Calculated properties

When a two-dimensional crystal of INU in P4/nmm (number of layers: 1) is calculated with rVV10 (remark: doubtful), the work function is 4.46 eV. We ran r²SCAN on the AgMg6Rh (100) surface in I4/mmm (4.6 Å thick layer) and found that its work function is 3.62 eV. We ran r²SCAN on the Cu3Pt (100) surface in I4/mmm (3.7 Å thick layer) and found that its work function is 4.95 eV. When the Bi2Ca3Sb (10-10) surface in P63/mcm (21.5 Å thick layer) is calculated with vdW-DF-cx (remark: doubtful), the work function is 3.56 eV.